With DFT-LDA, we obtain for RbOH (Cmcm) a harmonic mean of the directional hole effective masses of 1.587 m0.
With DFT-LDA, we obtain for GeC2O6 (C222, orthorhombic) (remark: doubtful) a harmonic mean of the directional hole effective masses of 2.287 m0.
With DFT-LDA, we obtain for ordered Na0.25Li0.75H (Pmmm, orthorhombic) a harmonic mean of the directional hole effective masses of 0.615 m0.
With GLLB-SC, we obtain for ordered Ga0.5Al0.5N (P3m1, trigonal) (ε_biax = +1.6% in the (0001) plane, all other strains zero) a harmonic mean of the directional hole effective masses of 0.799 m0.
Calculations on ScIn2AlO6 (Cm, monoclinic) (ε_biax = +2% in the (010) plane, all other strains zero) with DFT-LDA (remark: doubtful) yield a harmonic mean of the directional hole effective masses of 2.810 m0 and an elastic strain energy of 11.48 meV/atom.
With DFT-LDA, we obtain for SiC7 (P-43m, cubic) a harmonic mean of the directional hole effective masses of 0.419 m0.
Calculations on gallium(II) sulfide (P63mc, hexagonal) (shear strain of +1.12% between the [1-100] and [11-20] directions) with r2SCAN+rVV10 yield a harmonic mean of the directional hole effective masses of 0.426 m0.
Calculations on LiNbCl6 (R-3) (-1.6% uniaxial strain along [0001]) with DFT-LDA yield a harmonic mean of the directional hole effective masses of 0.908 m0.
Calculations on lithium niobate (C2/m, monoclinic) (-0.75% (010) biaxial strain) with GGA-PBE yield a harmonic mean of the directional hole effective masses of 1.577 m0, an elastic strain energy of 0.601 meV/atom and an average in-plane stress (tensile positive) of -0.856 GPa.
Calculations on Ba2ZrTiO6 (Fm-3m, cubic) (-1.5% strain along [110], no Poisson relaxation) with DFT-LDA (remark: doubtful) yield a harmonic mean of the directional hole effective masses of 1.153 m0.
Calculations on LaBiAl2O6 (I-42m, tetragonal) (P = 1.5 GPa) with GGA-PBE (remark: doubtful) yield a harmonic mean of the directional hole effective masses of 1.352 m0.
With GGA-PBE, we obtain for BaSrTi2O6 (Amm2) (-3% biaxial strain in the (001) plane) (remark: doubtful) a harmonic mean of the directional hole effective masses of 1.361 m0.
Calculations on Mg2TiSiO6 (R3, rhombohedral) (+0.8% (10-10) biaxial strain) with GGA-PBE yield a harmonic mean of the directional hole effective masses of 1.626 m0, an elastic strain energy of 1.082 meV/atom and an average in-plane stress (tensile positive) of 2.538 GPa.
Calculations on LaScCr2O6 (R3, rhombohedral) (P = 5 GPa) with LDA+U (remark: doubtful) yield a harmonic mean of the directional hole effective masses of 3.784 m0.
With r2SCAN meta-GGA, we obtain for Hf3ZrO8 (P-1) (remark: doubtful) a harmonic mean of the directional hole effective masses of 1.280 m0.
Calculations on zinc-blende ZnSe (F-43m, cubic) (+2.4% (001) biaxial strain) with GGA-PBEsol yield a harmonic mean of the directional hole effective masses of 0.207 m0, an elastic strain energy of 5.786 meV/atom and an average in-plane stress (tensile positive) of 1.746 GPa. In the lab, unstrained ZnSe (zincblende, F-43m) shows a hole mass of 0.6 m_e.